{"compound": "trigonal Sr₂(CN₂)F₂", "space_group": "P3̄m1", "system": "calculated at 300 K", "method": "DFT (r2SCAN)", "frequency at 50% cumulative lattice thermal conductivity [cm^-1]": 63}
{"compound": "alpha-YC₂", "system": "calculated at 300 K", "method": "DFT (r2SCAN)", "frequency at 50% cumulative lattice thermal conductivity [cm^-1]": 105, "frequency at 90% cumulative lattice thermal conductivity [cm^-1]": 156}
{"compound": "Dy2O3", "space_group": "Ia-3", "system": "at 600 K", "method": "DFT (r2SCAN)", "frequency at 50% cumulative lattice thermal conductivity [cm^-1]": 47, "frequency at 90% cumulative lattice thermal conductivity [cm^-1]": 115}
{"compound": "alpha-HIO₃", "system": "calculated at 300 K", "method": "r²SCAN+rVV10", "frequency at 90% cumulative lattice thermal conductivity [cm^-1]": 167}
{"compound": "rhombohedral SrHf₄(AsO₄)₆", "space_group": "R3̄", "system": "calculated at 300 K", "method": "DFT (r2SCAN)", "frequency at 50% cumulative lattice thermal conductivity [cm^-1]": 46, "frequency at 90% cumulative lattice thermal conductivity [cm^-1]": 197}
{"compound": "cubic Na₃SbO₃", "space_group": "I4̄3m", "system": "calculated at 300 K", "method": "DFT (r2SCAN)", "frequency at 50% cumulative lattice thermal conductivity [cm^-1]": 42, "frequency at 90% cumulative lattice thermal conductivity [cm^-1]": 86}
{"compound": "tetragonal Sr₂GaTaO₆ (strontium gallium tantalum oxide)", "space_group": "I4/m", "system": "calculated at 300 K", "method": "DFT (r2SCAN)", "frequency at 50% cumulative lattice thermal conductivity [cm^-1]": 163, "frequency at 90% cumulative lattice thermal conductivity [cm^-1]": 384}
{"compound": "triclinic Tb₂Co(SO₄)₂(TeO₃)₂", "space_group": "P1̄", "system": "calculated at 300 K", "method": "r²SCAN+U", "frequency at 90% cumulative lattice thermal conductivity [cm^-1]": 162}
{"compound": "rhombohedral Rh₂(SO₄)₃", "space_group": "R3̄", "system": "calculated at 300 K", "method": "DFT (r2SCAN)", "frequency at 50% cumulative lattice thermal conductivity [cm^-1]": 54, "frequency at 90% cumulative lattice thermal conductivity [cm^-1]": 182}
{"compound": "tetragonal SrCrSi₄O₁₀", "space_group": "P4/ncc", "system": "calculated at 300 K", "method": "r²SCAN+U", "frequency at 50% cumulative lattice thermal conductivity [cm^-1]": 108}
{"compound": "filled skutterudite ThOs₄As₁₂", "system": "calculated at 600 K", "method": "DFT (r2SCAN)", "frequency at 50% cumulative lattice thermal conductivity [cm^-1]": 71, "frequency at 90% cumulative lattice thermal conductivity [cm^-1]": 160}
{"compound": "GaPO3S", "space_group": "P1", "system": "at 300 K", "method": "DFT (r2SCAN)", "frequency at 50% cumulative lattice thermal conductivity [cm^-1]": 53, "frequency at 90% cumulative lattice thermal conductivity [cm^-1]": 119}
{"compound": "hexagonal NaLa₂(CO₃)₃F", "space_group": "P6̄m2", "system": "calculated at 300 K", "method": "DFT (r2SCAN)", "frequency at 50% cumulative lattice thermal conductivity [cm^-1]": 68}
{"compound": "Sr2MgMoO6", "space_group": "I4/m", "system": "at 300 K", "method": "DFT (r2SCAN)", "frequency at 50% cumulative lattice thermal conductivity [cm^-1]": 155, "frequency at 90% cumulative lattice thermal conductivity [cm^-1]": 393}
{"compound": "Y₃Sc₂Ga₃O₁₂ garnet", "system": "calculated at 300 K", "method": "DFT (r2SCAN)", "frequency at 50% cumulative lattice thermal conductivity [cm^-1]": 53, "frequency at 90% cumulative lattice thermal conductivity [cm^-1]": 135}
{"compound": "orthorhombic SrB₂O₄", "space_group": "Pbcn", "system": "calculated at 300 K", "method": "DFT (r2SCAN)", "frequency at 50% cumulative lattice thermal conductivity [cm^-1]": 138}
{"compound": "Ca4DyO(BO3)3", "space_group": "Cm", "system": "at 300 K", "method": "DFT (r2SCAN)", "frequency at 50% cumulative lattice thermal conductivity [cm^-1]": 74, "frequency at 90% cumulative lattice thermal conductivity [cm^-1]": 268}
{"compound": "monoclinic Th(AsO₄)F", "space_group": "C2/m", "system": "calculated at 300 K", "method": "DFT (r2SCAN)", "frequency at 90% cumulative lattice thermal conductivity [cm^-1]": 157}
{"compound": "cubic Zn₄B₆O₁₂Se", "space_group": "I4̄3m", "system": "calculated at 300 K", "method": "DFT (r2SCAN)", "frequency at 50% cumulative lattice thermal conductivity [cm^-1]": 55, "frequency at 90% cumulative lattice thermal conductivity [cm^-1]": 212}
{"compound": "triclinic CuSeO₄", "space_group": "P1̄", "system": "calculated at 300 K", "method": "DFT (r2SCAN)", "frequency at 90% cumulative lattice thermal conductivity [cm^-1]": 191}
{"compound": "monoclinic Y₂Mo₄O₁₅ (yttrium molybdenum oxide)", "space_group": "P2₁/c", "system": "calculated at 300 K", "method": "DFT (r2SCAN)", "frequency at 90% cumulative lattice thermal conductivity [cm^-1]": 162}
{"compound": "lizardite (Mg₃Si₂O₅(OH)₄)", "space_group": "P31m", "system": "calculated at 300 K", "method": "r²SCAN+rVV10", "frequency at 50% cumulative lattice thermal conductivity [cm^-1]": 105}
{"compound": "moskvinite-(Y) (KNa₂YSi₆O₁₅)", "system": "calculated at 600 K", "method": "DFT (r2SCAN)", "frequency at 90% cumulative lattice thermal conductivity [cm^-1]": 409}
{"compound": "monoclinic La₂O₂(CO₃)", "space_group": "C2/c", "system": "calculated at 300 K", "method": "DFT (r2SCAN)", "frequency at 90% cumulative lattice thermal conductivity [cm^-1]": 122}